1. perovskite-structured SrTiO3, (001) film clamped to the lattice of SrMoO3, space group Ima2, pseudocubic axes a ≤ b: LDA (remark: not checked against measurements; omits the quantum motion that keeps real SrTiO3 non-polar) polar displacement parallel to a averaged over titanium sites 0.092 Å, site-averaged Ti polar displacement δb 0.092 Å, c component of the average Ti polar displacement 0.000 Å
2. 8-formula-unit anatase TiO2 cell containing 2 La_Ti and 1 oxygen vacancy (V_O), most stable configuration found, fully relaxed cell, P1 symmetry, ideal anatase axes with a ≤ b: r2SCAN+rVV10 (remark: this method missed its lab check; the anatase cell is probably only metastable; the anatase cell is partly reconstructed) wavenumber of the soft transverse optical phonon polarised along a 212 cm⁻¹, soft-mode wavenumber along b 69 cm⁻¹, wavenumber of the soft transverse optical phonon polarised along c 158 cm⁻¹, soft-mode share of the a-axis lattice permittivity 0.14, fraction of the b-axis ionic permittivity due to the soft mode 0.13, relative weight of the soft mode in the phonon part of the permittivity (E ∥ c) 0.15
3. one Mo atom filling a single Si vacancy in the uppermost plane of the Ni/Si-terminated NiSi (111) facet, indices refer to a cell with b < a < c: r2SCAN+rVV10 on rescaled rev-vdW-DF2 geometries (remark: the same calculation in rev-vdW-DF2 missed its lab check on pure metals; run without spin, though it may be magnetic; a whole plane shifted sideways, so it may depend on the slab's size; metastable, as a structure with a displaced host atom lies lower) formation energy of substitutional Mo on the Si site (referenced to the elemental solids) 2.32 eV, E_segr from a like site at 4.9 Å depth to this site (negative if exothermic) -0.47 eV
4. the aqueous cleavage of the Si-F bond of SiH3-F by water, 3 further explicit waters, in pure water, associative path: DLPNO-CCSD(T)/CBS//B3LYP-D4 plus ωB97M-V/SMD solvation (remark: this method missed its lab check) ΔG‡ at 25 °C (maximum rise in G from the reactants or any prior minimum) 79.7 kJ mol⁻¹, common logarithm of the transition-state theory (TST) rate per bond per second in pure water at 25 °C -1.2
5. the reaction Ta(NH2)Cl2* → TaCl2* + NH2* on N-terminated ε-TaN(10-11): harmonic transition-state theory on r2SCAN+rVV10//rev-vdW-DF2 (remark: the same calculation in rev-vdW-DF2 missed its lab check on barriers) log10 k_fwd (s⁻¹) at 200 °C 5.4, log10 k_fwd (s⁻¹) at 300 °C 6.8, log10 k_fwd (s⁻¹) at 400 °C 7.8, log10 of the reverse rate coefficient in s⁻¹ per surface site at 300 °C, for unit coverages of the reacting species 3.8
6. β-trisilicon tetranitride (P6_3/m), defect pair of Mg substituting for Si and a H interstitial defect, charge 0, spin 1/2, about Cs symmetry, nucleus: Mg with 4 N at 1.92 to 2.07 Å and 1 H at 2.12 Å, part of the defect, 1.94 Å from the atom with the most spin: HSE06 ²⁵Mg quadrupolar coupling constant CQ 16.4 MHz, EFG asymmetry (Vxx − Vyy)/Vzz 0.42, ∫(ρ↑ − ρ↓) dV over the atom's Voronoi cell -0.001 electrons, s-projected spin magnetization within the atom's PAW sphere -0.002 electrons, net p-electron spin within the atom's projector augmented-wave sphere -0.002 electrons, d contribution to the site's PAW-sphere spin magnetisation 0.001 electrons
7. wz-ZnS with a cation-site Ca concentration of 16.7%, σ = 0, monodomain, single SQS configuration, Zn40Ca8S48: r2SCAN (remark: not checked against measurements; functionals disagree widely) piezoelectric strain coefficient d33,f of a laterally clamped film, along c 8.03 pm/V
8. low-density amorphous InGaZnO4 (5.53 g/cm³), O atom (neighbours Zn at 1.93 Å (which has 4 O), In at 2.05 Å (4 O), In at 2.21 Å (5 O), In at 2.59 Å (5 O); 3.42 Å from the defect) at an O vacancy holding one H (charge +1; as H on metal; the missing O was bonded to 2 In and 1 Ga; nearest metals In at 2.1 Å, In at 2.2 Å, Ga at 2.9 Å, Zn at 3.8 Å and Zn at 4.1 Å): LAK on r2SCAN geometries (remark: such values missed their lab check; a learned potential made the glass) C_Q(¹⁷O) 3.76 MHz, electric-field-gradient (EFG) asymmetry η 0.19
9. aqueous cleavage of the Si-O bond of Si(OH)3-OH by two HF, microsolvated by 3 additional H2O, c(preassociated etchant) = 1 mol/L, associative path: r2SCAN-D4/SMD//B3LYP-D4 (remark: this method missed its lab check) relative Gibbs energy of the post-reaction complex (25 °C, separated reactants as zero) -10.5 kJ mol⁻¹
10. gas-phase DEA reaction InHI + e⁻ → InI⁻ + H: PBE0-D3(BJ)//ωB97X-D3(BJ) (remark: not checked against measurements) minimum energy thermochemically required for the reaction at 0 K 0.14 eV
11. wurtzite aluminium nitride, defect pair of O substituting for N and Si substituting for Al, lowest-energy configuration for each charge state: r2SCAN (remark: not checked against measurements) P_min (q = -1, EF at VBM), lowest principal value of the elastic dipole tensor Pij (P > 0 for expansion) 0.4 eV, middle of the three eigenvalues of the elastic dipole P, charge state q = -1, Fermi level pinned at the VBM, P > 0 for expansion 2.8 eV, largest elastic dipole eigenvalue at charge -1, Fermi energy at the valence-band maximum (positive if the lattice expands) 10.4 eV
12. gaseous Si(nBu)Cl3, name: butyltrichlorosilane: B2GP-PLYP-D3(BJ)//ωB97X-D3(BJ) (remark: not checked against measurements) vertical ionization energy 10.71 eV, first adiabatic ionization energy 9.86 eV, anion vertical detachment energy 2.46 eV
13. amorphous In-Ga-Zn oxide (In:Ga:Zn = 3:1:2), Zn atom (bonded to 4 O; 2.68 Å from the defect) at an O vacancy (charge +2; the missing O was bonded to 1 In, 1 Ga and 2 Zn; nearest metals Zn at 2.3 Å, In at 2.7 Å, Zn at 2.7 Å, Ga at 2.9 Å and Ga at 3.3 Å): r2SCAN (remark: not checked against measurements; a learned potential made the glass; without the cell's charged background, about 0.2 eV higher per unit of positive charge; with the core hole its sign may differ) initial-state Zn 1s binding energy relative to the average for zinc in the defect-free film 0.22 eV, initial-state zinc 1s core-electron binding energy minus that of the same atom without the defect 0.06 eV
14. short-circuited Cr(001)/BaTiO3(001)/Cr(001) capacitor with a tetragonal P4mm film, 16 cation planes thick, ending in TiO2 below and BaO above, bcc Cr strained to fit the film, single domain, polarized away from the top interface: PBEsol on r2SCAN+rVV10 geometries (remark: not checked against measurements; an interface reacted; carriers spilled into the film in r2SCAN+rVV10, so barriers and fields reflect a pinned band edge, not the interface) out-of-plane internal field E_int in the film (positive if parallel to the polarization) 1.5 MV/cm
15. an extra Na atom in amorphous Al3O3N, charge +1, mean over cells: HSE06 on r2SCAN geometries (remark: not checked against measurements; a learned potential made the glass; a lower path may be missing) barrier for 10 Å migration out of its deepest site 2.83 eV
16. the gas-phase dissociative ionization e⁻ + C2F5CN → CF2CN⁺ + CF3 + 2 e⁻, parent molecule: pentafluoropropionitrile: CCSD(T)//ωB97X-D3(BJ) minimum energy thermochemically required for the reaction at 0 K 13.28 eV